chlorinated monoclinic HfO2(-111), with 9.2 Cl per nm², ligand transfer Cl* + BBr3 → Br* + BClBr2, which hands Br to a top Hf atom (originally bonded to 4 O and 3 Cl), 1.31 nm² cell / r2SCAN+rVV10 (remark: this method missed its lab check on barriers; a lower path may exist; includes the strain of a crowded layer) / activation barrier (from the adsorbed state): 1.58 eV / transition-state energy (relative to the separated reactants): 1.20 eV / overall barrier (largest rise from any state to a later one, desorption included): 1.58 eV
bare (001) face of GaAs with the β-type centered (4×4) reconstruction, reaction Al(CH3)3(g) → Al(CH3)2* + CH3* (dissociative adsorption) at the two atoms of one dimer (bare As and bare As), central dimer of the block, 1.28 nm² surface cell / RPBE//r2SCAN+rVV10 (remark: r2SCAN+rVV10 missed its lab check on barriers) / activation barrier (from the adsorbed state): 1.63 eV / transition-state energy (relative to the separated reactants): 1.75 eV / reverse barrier: 1.67 eV / overall barrier (largest rise from any state to a later one): 1.75 eV
amorphous SiO2 with a surface OH density of 4.1 nm⁻², etch step (*O)2Si(OH)2 + H2O(g) + NH3(g) → (*O)Si(OH)3 + *OH + NH3(g) (H2O breaking the Si-O back bond, with NH3 as the proton's relay; once the site has reacted with 1 H2O), surface Si with pre-reaction bonds to O of 1.61, 1.63, 1.63 and 1.63 Å, of which the 1.63 Å one breaks, lateral cell area 1.45 nm² / r2SCAN+rVV10 (remark: this method missed its lab check on barriers; a higher saddle may lie on the way; one patch of a glass that a learned potential made; one site of one small amorphous model; the surface is metastable, as it has a lower form) / activation barrier (from the adsorbed state): 1.11 eV / transition-state energy (relative to the separated reactants): -0.53 eV / reverse barrier (from an intermediate): 0.52 eV / overall barrier (largest rise from any state to a later one, desorption included): 1.38 eV
otherwise clean silicon (001)-(2×1) surface, reaction SiHCl* → Si* + HCl(g) (elimination from an adsorbed fragment; the group's Cl leaves with one of its own H atoms) bridging the two atoms of one dimer (Si and Si), A = 2.36 nm² per surface cell / RPBE//r2SCAN+rVV10 (remark: not checked against measurements; its electronic state is in doubt; the path was followed in a higher electronic state; the products lie above the transition state; the saddle covers only part of the step) / activation barrier: 0.89 eV